Calculated properties

[RPBE on rescaled PBEsol geometries] Co in P63/mmc, cleavage through a sheet of Hf on Co sites in the (0001) plane, 4.78 Hf per nm² or 1 per 4 primitive cells of the plane, neutral cell, cut between atomic planes 1.98 Å apart (remark: not checked against measurements): change in the rigid work of separation per Hf atom (from the pure crystal's) = -0.19 eV, peak traction (in rigid separation, estimated at PBEsol's peak opening) = 26.9 GPa, relative change in the peak traction (from the pure crystal's, estimated at PBEsol's peak opening) = -7.0 %